Te4Se5 (P1), P1 order with 89% unlike pairs | PBEsol | volume 27.6 Å³/atom
FeLa2BiO6 (R-3) | r2SCAN | volume 14.5 Å³/atom